Computed values

Calculations on TiCl4 adsorbed on a full inhibitor layer of butanethiol (bound by BuSH + OH* → C4H9S* + H2O; 2.7 per nm²) on a-TiO2 (4.1 OH/nm²) (1.46 nm² cell, gas at 10 Pa) with transition-state theory on r2SCAN+rVV10 (remark: not checked against measurements; one patch of a glass that a learned potential made; with estimated vibrations) yield a log10 θ_eq of the intact molecule at 250 °C, neglecting reactions of 0.0.
With transition-state theory on r2SCAN+rVV10, we obtain for SiH2I2 adsorbed on a full inhibitor layer of aniline (bound by aniline → C6H6N* + ½ H2; 5.4 per nm²) on bare Cu(111) (1.48 nm² cell, gas at 10 Pa) (remark: not checked against measurements; with estimated vibrations) a log10 θ_eq of the intact molecule at 400 °C, neglecting reactions of -11.7.
Calculations on tricarbonyl(trimethylenemethane)ruthenium adsorbed on a full inhibitor layer of benzotriazole (bound by benzotriazole + OH* → C6H4N3* + H2O; 2.1 per nm²), less one molecule per cell, on amorphous SiO2 with 4.1 OH per nm² (1.45 nm² cell, gas at 10 Pa) with transition-state theory on HSE06-D3(BJ)//r2SCAN+rVV10 (remark: not checked against measurements; one patch of a glass that a learned potential made; the reference layer relaxed to a lower form; the slab has a lower form; with estimated vibrations) yield a log10 θ_eq of the intact molecule at 250 °C, neglecting reactions of -7.0.
Calculations on (cyclopentadienyl)tris(dimethylamido)hafnium adsorbed on a-Ta2O5 (4.7 OH/nm²) (1.27 nm² cell, gas at 10 Pa) with transition-state theory on ωB97M-V//r2SCAN+rVV10 (remark: not checked against measurements; one patch of a glass that a learned potential made; the slab has a lower form) yield a log10 θ_eq of the intact molecule at 250 °C, neglecting reactions of 0.0.